First-principles data

1. ZnNi6Zr2 [P-3m1, no. 164]: r2SCAN meta-GGA permittivity at 633 nm (ε1) -4.6, permittivity at 633 nm (ε2) 26
2. CuSrAs2 [I4/mmm, no. 139]: r2SCAN meta-GGA states at the Fermi level 0.51 per eV per atom
3. AlZn2Pt [P63/mmc, no. 194]: r2SCAN meta-GGA nearest neighbours (Pt–Al) 2.44 Å, nearest neighbours (Pt–Zn) 2.62 Å
4. GaHfTa2N2 [P63/mmc]: r2SCAN meta-GGA field gradient Vzz (N) -0.12 ×10²¹ V/m², field gradient's asymmetry (N) 0.00, quadrupole coupling size (N) 0.059 MHz, highest NQR line (N) 0.044 MHz